Calculated properties

[ωB97M-V/SMD//B3LYP-D4] HF2⁻-induced splitting of In(OH)2(H2O)-OIn(OH)2(H2O) (In2O3 model cluster) at its In–O bond under aqueous conditions, microsolvated by 3 extra waters, 1 mol/L etchant, metal binds the entering ligand first (remark: this method missed its lab check; includes the metal's uptake of water; the metal may hold too few waters; forms with a further bridge, which can be much lower, were left out): G_rel of the reactant complex (RC) at 25 °C, with the infinitely separated reactants set to zero = -25.2 kJ/mol, activation free energy from the separated reactants to the first transition state (In–F bond formation) at 25 °C = -19.7 kJ/mol, G(first intermediate) − G(separated reactants) at 25 °C (intermediate with the bond intact and a new non-water group on the metal) = -67.4 kJ/mol, Gibbs free energy of TS2 (In–F bond formation) relative to the separated reactants at 25 °C = -49.0 kJ/mol, relative free energy of the bond-intact second intermediate bearing a new non-aqua ligand on the metal (25 °C, sum of isolated reactants set to zero) = -86.7 kJ/mol, free energy at 25 °C of the third activated complex (cleavage of the In-O bond) with the separated reactants taken as zero = -51.8 kJ/mol